First-principles data

| Formula | Case | Method | Remark | O 1s binding energy shift in the initial-state approximation, relative to the O mean in the pristine film [eV] | O 1s binding energy shift in the initial-state approximation, relative to the same atom without the defect [eV] |
|---|---|---|---|---|---|
| non-crystalline Ga2O3 | O atom (bonded to 3 Ga; 2.83 Å from the defect) at an O vacancy with one H 3.0 Å away (charge -1; as H on metal; the missing O was bonded to 3 Ga; the metals nearest to the vacant site are Ga at 1.5 Å, Ga at 1.8 Å, Ga at 2.3 Å, Ga at 3.2 Å and Ga at 3.5 Å) | r2SCAN meta-GGA | not checked against measurements; a learned potential made the glass; metals trap two of the electrons; without the cell's charged background, about 0.2 eV higher per unit of positive charge; with the core hole its sign may differ | -0.28 | -0.14 |